Simulation summary

crystal; symmetry; functional; result
monoclinic Ba2CaSnS4; P2/m, No. 10; r2SCAN meta-GGA; maximum zone-centre phonon frequency ω_max of the modelled cell 238.7 1/cm
trigonal ZnAt2; P-3m1, No. 164; r2SCAN+D3(BJ); maximum zone-centre phonon frequency ω_max of the modelled cell 147.4 1/cm
tetragonal ordered CuIn0.5Ga0.5Se2; I-4, No. 82; r2SCAN+D4; "maximum zone-centre phonon frequency ω_max of the modelled cell 312.2 1/cm; ΔH_mix relative to CuInSe2 (I-42m) and CuGaSe2 (I-42m) -4.915 meV/atom"
trigonal cadmium selenide (CdSe); P3221, No. 154; DFT-LDA; maximum zone-centre phonon frequency ω_max of the modelled cell 212.1 1/cm